First-principles data

GGA-PBE predicts that Al2Ga3In3P8 (space group P3m1, trigonal) has a calculated minimum vertical band gap of 0.807 eV. GGA-PBE predicts that MgCdSSe (space group P3m1, trigonal) has a calculated minimum vertical band gap of 1.620 eV. PBEsol+D3(BJ) predicts that Zn8S2Se3Te3 (space group Pm, monoclinic) (-4.5% biaxial strain parallel to (001)) (remark: doubtful: the gap is so narrow that the bands may be crossed or inverted) has a calculated minimum vertical band gap of 0.111 eV. r²SCAN predicts that GaSc3N4 (space group P4/mmm, tetragonal) ([100]–[001] shear strain: +2.4%) has a calculated minimum vertical band gap of 0.583 eV. mBJ predicts that TaAlPb2O6 (space group P4/mmm, tetragonal) has a calculated minimum vertical band gap of 2.362 eV. HSE06@PBE gives Y3Ge6N11 (space group P4bm, tetragonal) a calculated minimum vertical band gap of 4.215 eV. HSEsol gives ReO3-type WO3 (+1.6% biaxial strain in (110), no Poisson relaxation) a calculated minimum vertical band gap of 2.671 eV. Experiment gives unstrained WO3 (P21/c) a smallest direct gap of 3.5 eV (direct optical gap, photoelectrochemical). HSE06@PBE gives a 2D form of Hf3S5Te (under an in-plane biaxial strain of +1.5%) a calculated minimum vertical band gap of 2.460 eV.